DFT results

formula  system  method  remark  energy relative to the polar o-phase (Pca2_1) [meV per formula unit]
t-phase ZrO2 (P42/nmc) with 6.25% Ni (cation-site basis) and 3.12% compensating O vacancies (O-site basis)  unstressed, disorder represented by a single Zr30Ni2O62 quasirandom cell  r²SCAN+rVV10  this method missed its lab check  -19.2
antipolar o-HfO2 (Pbca) containing 6.25% Gd and 3.12% Ce on a cation basis plus compensating V_O on 1.56% of the O sublattice  unstressed, disorder represented by a single Hf29Gd2CeO63 quasirandom cell  DFT (LDA)  not checked against measurements  -9.1
Hf0.5Zr0.5O2 with the monoclinic P21/c structure, Lu acceptors on 12.5% of the cation sublattice, O-site vacancies (3.12%) providing charge compensation  unstressed, disorder represented by a single Hf14Zr14Lu4O62 quasirandom cell  DFT (LDA)  not checked against measurements  -23.4
Y,Ti-codoped m-ZrO2 (P21/c), 12.5% Y and 6.25% Ti per cation site, compensating V_O on 3.12% of O sites  unstressed, disorder represented by a single Zr26Y4Ti2O62 quasirandom cell  HSE06 on r²SCAN+rVV10 geometries  not checked against measurements; the polar phase is strongly distorted  -38.8
monoclinic ZrO2, space group P21/c, with Ti substituted on 25% of the cation sublattice  unstressed, disorder represented by a single Zr24Ti8O64 quasirandom cell  HSE06 on r²SCAN+rVV10 geometries  not checked against measurements  -64.4
t-phase (P42/nmc) ZrO2 with Al dopants on 6.25% of cation sites and both compensating (1.56%) and uncompensated (1.56%) vacancies on the O sublattice  unstressed, disorder represented by a single Zr30Al2O62 quasirandom cell  HSE06 on r²SCAN+rVV10 geometries  the same calculation in r2SCAN+rVV10 missed its lab check  13.0
(Y, Ta) co-doped monoclinic HfO2 (P21/c) with 6.25% Y and 6.25% Ta on the cation sites  unstressed, disorder represented by a single Hf28Y2Ta2O64 quasirandom cell  DFT-PBEsol  not checked against measurements  -53.7
t-phase Hf0.5Zr0.5O2 (P42/nmc) with 18.8% Er (cation-site basis) and 4.69% compensating O vacancies (O-site basis)  unstressed, disorder represented by a single Hf13Zr13Er6O61 quasirandom cell  r²SCAN+rVV10  this method missed its lab check; the polar phase is strongly distorted; a more distorted form of the stress-free polar phase is lower; the tetragonal cell is distorted, and is tetragonal only on average; nearer to cubic than to tetragonal  -71.3